According to DFT (r2SCAN), AlFe₃C (No. 166) has an enthalpy of formation of 0.0 eV/atom.

At the DFT (r2SCAN) level, NaTl2InF6 (Fm-3m) shows a volume of 16 A^3/atom.